DFT results

In the lab, the interface of SiO2 with CdTe shows a valence band offset of 4.7 eV (CdTe's edge is the higher, (111) face). Within r2SCAN+rVV10 with HSE06 band edges, SiO₂(100) [P4₁2₁2] on CdTe(100) [F4̄3m] is found to have a band offset VBM(SiO₂) − VBM(CdTe) of -4.05 eV and a band offset CBM(SiO₂) − CBM(CdTe) of 2.22 eV.
Within r2SCAN+rVV10 with HSE06 band edges, MnF₂(110) [P4₂/mnm] on MgSiAs₂(110) [I4̄2d] is found to have a band offset VBM(MnF₂) − VBM(MgSiAs₂) of -1.72 eV and a band offset CBM(MnF₂) − CBM(MgSiAs₂) of 1.34 eV.
Within r2SCAN+rVV10 with HSE06 band edges, Co₃O₄(100) [Fd3̄m] on Al₂O₃(100) [C2/m] is found to have a band offset VBM(Co₃O₄) − VBM(Al₂O₃) of 1.02 eV and a band offset CBM(Co₃O₄) − CBM(Al₂O₃) of -2.41 eV.
KF(100) [Fm3̄m] on HfO₂(001) [P4₂/nmc] was studied in r2SCAN+rVV10 with HSE06 band edges, where its band offset VBM(KF) − VBM(HfO₂) equals -0.175 eV and its band offset CBM(KF) − CBM(HfO₂) equals 1.92 eV.
Within r2SCAN+rVV10 with HSE06 band edges, BaO(100) [Fm3̄m] on Ba₂TiO₄(001) [P2₁/c] is found to have a band offset VBM(BaO) − VBM(Ba₂TiO₄) of 1.34 eV and a band offset CBM(BaO) − CBM(Ba₂TiO₄) of -1.20 eV.
GaSb(110) [F4̄3m] on SnSe(100) [Pnma] was studied in r2SCAN+rVV10 with HSE06 band edges, where its band offset VBM(GaSb) − VBM(SnSe) equals 1.06 eV and its band offset CBM(GaSb) − CBM(SnSe) equals 0.696 eV.
CdTe(110) [F4̄3m] on RbSmS₂(101̄4) [R3̄m] was studied in r2SCAN+rVV10 with HSE06 band edges (remark: 4f levels left out), where its band offset VBM(CdTe) − VBM(RbSmS₂) equals 0.874 eV and its band offset CBM(CdTe) − CBM(RbSmS₂) equals -0.924 eV.
NaF(100) [Fm3̄m] on Sc₂O₃(100) [Ia3̄] was studied in r2SCAN+rVV10 with HSE06 band edges, where its band offset VBM(NaF) − VBM(Sc₂O₃) equals -2.64 eV and its band offset CBM(NaF) − CBM(Sc₂O₃) equals 0.515 eV.
KBr(100) [Fm3̄m] on Li₂CN₂(101) [I4/mmm] was studied in r2SCAN+rVV10 with HSE06 band edges, where its band offset VBM(KBr) − VBM(Li₂CN₂) equals -1.48 eV and its band offset CBM(KBr) − CBM(Li₂CN₂) equals -0.878 eV.
KF(100) [Fm3̄m] on CaF₂(110) [Fm3̄m], lattice match 2 was studied in r2SCAN+rVV10 with HSE06 band edges, where its band offset VBM(KF) − VBM(CaF₂) equals 0.733 eV and its band offset CBM(KF) − CBM(CaF₂) equals -0.360 eV.
Si(110) [Fd3̄m] on BaSiN₂(010) [Cmce] was studied in r2SCAN+rVV10 with HSE06 band edges, where its band offset VBM(Si) − VBM(BaSiN₂) equals -0.0628 eV and its band offset CBM(Si) − CBM(BaSiN₂) equals -3.08 eV.
Within r2SCAN+rVV10 with HSE06 band edges, Fm-3m PbF2(111) on Fm-3m PbS(111) is found to have a band offset VBM(PbF₂) − VBM(PbS) of -3.46 eV and a band offset CBM(PbF₂) − CBM(PbS) of 1.52 eV.